Task: estimate the r2SCAN+SOC result for ZrS(100) surface (space group P4/nmm) (16.1 Å film).
Answer: work function 3.3 eV

Task: estimate the PBEsol result for Zr4Fe2Pt2Sb3As (space group C2).
Answer: energy of mixing from Zr2FePtSb2 and Zr2FePtAs2 in the I-42d structure 14.28 meV/atom